Computed values

- TaSi<sub>3</sub>C<sub>4</sub> (Amm2), Sc<sub>Ta</sub>, on 1 of 4 sublattice sites: hybrid DFT (HSE06) (remark: doubtful: it includes the strain energy of another functional's geometry) substitutional energy -1.55 eV
- intermetallic Ti<sub>4</sub>Nb<sub>3</sub>Pt<sub>2</sub> (P-3m1), (0001) slab, 8.4-Å-thick slab: hybrid DFT (HSE06) (remark: doubtful: it includes the strain energy of another functional's geometry) surface energy σ 3.98 J/m²
- Zr<sub>4</sub>InC<sub>2</sub>S (P-6m2), neutral v<sub>S</sub>, 32-atom cell, μ<sub>i</sub> = μ<sub>i</sub>(pure element): r2SCAN+SOC (remark: doubtful: it includes the strain energy of another functional's geometry) defect formation enthalpy ΔH<sub>f</sub> 4.55 eV
- plutonium platinum silicide (PuPt<sub>2</sub>Si<sub>2</sub>) (P4/nmm): OFR2 (remark: not the ground state; doubtful: it includes the strain energy of another functional's geometry) heat of formation -0.95 eV/atom
- Ba2YS3 (C2/m): DFT (r2SCAN) smallest interatomic separation 2.831 angstrom
- CsCl-type CsH (Pm-3m), (110) surface, 7.9 Å film: DFT (r2SCAN) (remark: doubtful: the cell, or its vacuum, may be too small for this result) theoretical band gap E<sub>g</sub> 2.59 eV [lab value: CsH (Fm-3m): band gap 4.4 eV (at zero pressure)]
- LiCdBO3 (P-1), (110) surface, 4.4 Å film: hybrid DFT (HSE06) surface energy σ 0.77 J/m²
- NbW3S6Te2 (P3m1), N substituting for S (site 2 of 6), 1 in 18: r2SCAN+SOC (remark: doubtful: it includes the strain energy of another functional's geometry) substitutional energy 1.73 eV
- PtAg3 (Pm-3m), Zn substituting for Ag, 1 in 24: vdW-DF-cx (remark: doubtful: it includes the strain energy of another functional's geometry) substitutional energy -0.91 eV
- SiTe2 (P21/c), sheet, 1 layer: HSE03 theoretical minimum direct band gap 2.046 eV
- ilmenite CdSnO3 (R-3), H substituting for O, 1 in 24: DFT (r2SCAN) substitutional energy 4.30 eV
- AgCd2GaO4 (I-42m), Cl substituting for O, 1 in 16: WC N(E) within ~0.4 eV of E<sub>F</sub> 0.052 states/eV per atom
- intermetallic YScPd<sub>2</sub> (Immm): PET-OMAD-S (machine-learned potential) isotropic aggregate V<sub>P</sub> 4.223 km/s, S-wave velocity of the polycrystalline material 1.840 km/s, Debye temperature from elastic wave velocities 231.3 K
- intermetallic Y<sub>2</sub>Rh<sub>2</sub>In (C2/m), Sc<sub>Y</sub>, on 1 of 12 sublattice sites: hybrid DFT (HSE06) substitutional energy 0.18 eV
- Ba5SrPd4Cd4 (C2/m): DFT (r2SCAN) V/N 31.9 Å³ per atom
- intermetallic MgZrPdAg (F-43m), (110) slab, 18.6-Å-thick slab: DFT (PBEsol) N(E) within ~0.2 eV of E<sub>F</sub> 0.679 states/eV per atom